Simulation summary

Q: What does LAK give for monoclinic indium gallium aluminum nitride (In2GaAl3N6) (Cm, #8) (+4.5% shear deformation between [100] and [010]) (remark: doubtful)?
A: The hole conductivity effective mass (directional harmonic mean) is 1.211 m0.

Q: What does DFT (PBEsol) give for Cs2Ag8Te3Se3 (Pmm2)?
A: The computed band gap E_g is 0.00 eV.

Q: What does HSE06@PBE give for AlBN2 (R3m) (at 5 GPa)?
A: The computed band gap E_g is 4.46 eV.

Q: What does DFT (PBE) give for orthorhombic Ca3AsSb (Pmm2, #25) (remark: without LO-TO splitting)?
A: The highest phonon wavenumber at q = 0 (without LO–TO splitting) is 233 cm⁻¹.